First-principles data

Compound & Space group & Theory & Remark & Volume [Å³/atom] \\
\hline
TlSrF₃ & Pm3̄m & r²SCAN & doubtful: two programs disagree under PBEsol & 20.9 \\